DFT results

formula; case; functional; remark; highest occupied level of the slab (after the step, with any gaseous product gone, relative to vacuum) [eV]; lowest unoccupied level of the slab (after the step, with any gaseous product gone, relative to vacuum) [eV]; change in the cell's outward dipole (after the step, with any gaseous product gone, from the surface before the step) [e Å]
low-cristobalite SiO₂(101) carrying 4.9 single (Q³) SiOH groups per 100 Å²; "reaction O-Zr(NMe2)3* + H2S → O-Zr(NMe2)2(SH)* + HNMe2 (co-reactant's ligand exchange; following O-H* + Zr(NMe2)4 → O-Zr(NMe2)3* + HNMe2; the grafted Zr is bonded to one O and one OH of the surface), slab area 1.63 nm² per cell"; r²SCAN+rVV10; the starting surface has a lower form; -5.46; -1.50; -0.04